According to MS1, Ba4SbTe2Br in I4/mmm has a hole mass (harmonic mean over directions) of 0.450 m_e.

According to DFT-r2SCAN, SrB2Te4 in Cccm (remark: doubtful) has a hole mass (harmonic mean over directions) of 0.450 m_e.

According to DFT-r2SCAN, Sn5PbSiO8 in Imm2 (remark: doubtful) has a hole mass (harmonic mean over directions) of 1.426 m_e.

According to DFT (LDA), RbNa2As in Fm-3m has a hole mass (harmonic mean over directions) of 0.119 m_e.

According to DFT-HSE06, CdHg2ZnSTe3 in Amm2 has a hole mass (harmonic mean over directions) of 0.119 m_e and an energy of mixing from Cd3ZnSTe3 and Hg3ZnSTe3 in the Amm2 structure of 9.365 meV/atom.

According to mTASK, B2Al2PAs3 in Cm has a hole mass (harmonic mean over directions) of 0.325 m_e.

At the DFT-PBEsol level, Be4CdZn3Te8 in P3m1 shows a hole mass (harmonic mean over directions) of 0.407 m_e, a shear modulus (Hill average) of 27.51 GPa, a Young's modulus (Hill average) of 70.25 GPa, an elastic constant C11 of 88.48 GPa and an elastic constant C12 of 34.39 GPa.

At the r2SCAN+D3(BJ) level, GaBP2 in R3m shows a hole mass (harmonic mean over directions) of 0.259 m_e.

At the r2SCAN+D4 level, CaMg2Se3 in Immm shows a hole mass (harmonic mean over directions) of 0.449 m_e.

According to rVV10, Sn2PbGeSe2Te2 in Pm has a hole mass (harmonic mean over directions) of 0.327 m_e, a shear modulus (Hill average) of 12.59 GPa, a Young's modulus (Hill average) of 32.49 GPa, a highest zone-centre vibration of the computed cell of 172.7 cm⁻¹ and a Poisson's ratio (Hill average) of 0.290.

At the DFT-PBEsol level, KHTe in P2_1/m shows a hole mass (harmonic mean over directions) of 0.595 m_e.

At the DFT-r2SCAN level, Ba2V2O7 in C2/m shows a hole mass (harmonic mean over directions) of 2.863 m_e and a highest zone-centre vibration of the computed cell of 908.3 cm⁻¹.

At the TASK level, CsAsS2 in R-3m shows a hole mass (harmonic mean over directions) of 0.767 m_e.

According to DFT-r2SCAN, CuHg2BSe2S2 in Pmn2_1 has a hole mass (harmonic mean over directions) of 0.233 m_e, a shear modulus (Hill average) of 25.91 GPa, a Young's modulus (Hill average) of 69.12 GPa, a Poisson's ratio (Hill average) of 0.334 and a longitudinal speed of sound in a polycrystal of 3.879 km/s.

At the optB88-vdW level, BaSn2F6 in Immm (remark: doubtful) shows a hole mass (harmonic mean over directions) of 2.232 m_e.

According to DFT-HSE06, GaB3N4 in P-43m has a hole mass (harmonic mean over directions) of 0.619 m_e and an energy of mixing from BN and GaN in the F-43m structure of 357.0 meV/atom.

According to mBEEF, ScKTe2 in R3m has a hole mass (harmonic mean over directions) of 0.404 m_e.

At the WC level, CaCdSe2 in R-3m shows a hole mass (harmonic mean over directions) of 0.428 m_e.

At the r2SCAN+D3(BJ)-ATM level, Be2PN3 in Cmc2_1 shows a hole mass (harmonic mean over directions) of 0.961 m_e.

According to DFT (LDA), KLaIn2I5Cl in P1 has a hole mass (harmonic mean over directions) of 1.023 m_e.

At the optPBE-vdW level, ordered Ti0.5Zr0.5S1.5Se0.5 in Cm (remark: doubtful: the gap is so narrow that the bands may be inverted) shows a hole mass (harmonic mean over directions) of 0.253 m_e.

At the DFT-r2SCAN level, LiGaSTe in Cc (remark: doubtful) shows a hole mass (harmonic mean over directions) of 0.769 m_e.

According to DFT-HSE06, Ra2SrCaBr8 in C2/m (remark: doubtful) has a hole mass (harmonic mean over directions) of 1.084 m_e.

At the PBEsol+SOC level, SrCa2N2 in P-3m1 shows a hole mass (harmonic mean over directions) of 1.443 m_e.

According to BLYP, Li2MgBrCl3 in Amm2 (remark: doubtful) has a hole mass (harmonic mean over directions) of 0.955 m_e.

According to TASK, Bi2S2Se in Immm has a hole mass (harmonic mean over directions) of 0.274 m_e.

At the r2SCAN+D3(BJ) level, TlNbO4 in P2/c (remark: doubtful) shows a hole mass (harmonic mean over directions) of 1.384 m_e.

According to DFT (LDA), Cu2SiS2Te in Imm2 has a hole mass (harmonic mean over directions) of 0.285 m_e.

According to r2SCAN+D3(BJ)-ATM, ordered Cd0.6Zn0.4S0.8Se0.2 in R3m has a hole mass (harmonic mean over directions) of 0.426 m_e.

According to DFT (LDA), Bi2Te2O7 in C2/m has a hole mass (harmonic mean over directions) of 1.285 m_e.

At the r2SCAN+D3(BJ) level, LaYCu2O4 in P-3m1 (remark: doubtful) shows a hole mass (harmonic mean over directions) of 2.994 m_e.

According to r2SCAN+rVV10, TaRuP in F-43m has a hole mass (harmonic mean over directions) of 0.615 m_e.